Simulation summary

crystal  space group  theory  hole mass (harmonic mean over directions) [m_e]
GaYN2  P-4m2  DFT (r2SCAN)  1.414